* Hf_In + H near the interface of amorphous HfO2 on amorphous In2O3, 3.0 Å into the a-In2O3 from interface 1: TASK (remark: one site in one model; one charge is only metastable; the glass itself may hold the carrier; the same calculation in HSE06 missed its lab check) transition level above valence band of amorphous In2O3 (+3/+2) -0.47 eV